Calculated properties

Task: estimate the r2SCAN+rVV10 result for the band of the N-H stretch of weakly hydrogen-bonded NH bonded to two Si (one mode per cell) at the reacting site before the step N-H* + SiMe2(NMe2)2 → N-SiMe2(NMe2)* + HNMe2 on (0001) surface of β-Si3N4 bearing 6.0 NH2 and 6.0 NH per square nanometer (simulation cell of 1.5 nm²) (remark: such values missed their lab check in r2SCAN+rVV10).
Answer: harmonic vibrational wavenumber ν̃ 3395 cm-1 and harmonic wavenumber after deuteration (H → D) 2480 cm-1

Q: What does ωB97M-V//ωB97X-D3(BJ) give for the EI fragmentation LaCl3(C2H4) + e⁻ → [C2H4]⁺ + LaCl3 + 2e⁻ (gas phase) (remark: not checked against measurements)?
A: The thermochemical threshold at 0 K is 10.92 eV.

Q: What does r2SCAN+rVV10 give for a Ruddlesden-Popper Sr3Ti2O7 supercell (2 f.u.) in which Hf replaces 2 of the Ti atoms (lowest arrangement found, stress-free, space group Cc, the ideal Ruddlesden-Popper cell's axes a ≤ b) (remark: not checked against measurements; the cell is polar, so this may be a frozen ferroelectric's response; includes local shifts around the defects)?
A: The formal-charge ionic polarization is 5.8 μC/cm².

Q: What does DFT-HSE06 give for one extra H2O molecule (intact or dissociated into two OH groups) in amorphous In-Ga-Zn-O (In:Ga:Zn = 3:2:1) (at a site beside a void where it rests at charge 0 as two hydroxyls, with O bonded to Ga at 1.96 Å, In at 2.11 Å, and O bonded to Ga at 2.01 Å, Zn at 2.15 Å, In at 2.28 Å) (remark: a learned potential made the glass; not checked against measurements, and a related check on crystals missed; one site in one model)?
A: The relative energy of the two-OH form (intact molecule taken as zero) is -0.82 eV.

Task: estimate the r2SCAN + Landauer transport result for the asymmetric 90° grain boundary (1 0 1)/(1 1 -2) in MnP-type RhSi (remark: this method missed its lab check on pure metals' clean boundaries; sensitive to the cell, as the crystal has few channels).
Answer: area-normalized resistance 6.87 fΩ m², mean electron reflectance with the (1 0 1) grain as the incident side 53.3 %, mean electron reflectance with the (1 1 -2) grain as the incident side 69.1 % and Landauer–Büttiker conductance per unit area 0.08913 ×10¹⁵ S/m²

Q: What does DFT-HSE06 give for a vacancy of O in hexagonal La2O3 (P-3m1) (charge -1, spin 1/2, on the O site with 6 La at a mean 2.73 Å, about C3v symmetry, nucleus: La with 6 O at 2.34 to 2.73 Å, 6.13 Å from the atom with the most spin, mean of 3 alike) (remark: this charge is never the stable one; the defect's images may have set the spin's place)?
A: The Voronoi atomic spin population ρ is -0.004 electrons.

Task: estimate the scalar-relativistic r2SCAN result for an isolated neutral P–Kr atom pair (lowest-energy state found, ratio of the interatomic potential to the unscreened nuclear repulsion) (remark: not checked against measurements).
Answer: ratio of the interatomic potential to the unscreened nuclear Coulomb repulsion at 1.8 Å 0.00122, ratio of the interatomic potential to the unscreened nuclear Coulomb repulsion at 2 Å 0.000765, ratio of the interatomic potential to the unscreened nuclear Coulomb repulsion at 2.2 Å 0.000581, ratio of the interatomic potential to the unscreened nuclear Coulomb repulsion at 2.4 Å 0.000466, ratio of the interatomic potential to the unscreened nuclear Coulomb repulsion at 2.6 Å 0.000282 and ratio of the interatomic potential to the unscreened nuclear Coulomb repulsion at 2.8 Å 0.000165

Q: What does r2SCAN+rVV10 give for a 3-atom Cu cluster on α-cristobalite SiO2(101) with 4.9 Si-H per nm² (lowest form found, unreacted with the surface) (remark: this method missed its lab check; rests on an intact structure that is metastable against reacting with the surface; the flat form may be barely stable, or a saddle)?
A: The −E_form per atom of the adsorbed cluster, relative to isolated adatoms (positive = stable) is 1.40 eV, the energy cost of splitting off one atom as an isolated adatom is 1.55 eV, the ΔE per atom relative to bulk metal is 2.39 eV and the mean adsorption energy per atom relative to free atoms (positive = exothermic) is 1.75 eV.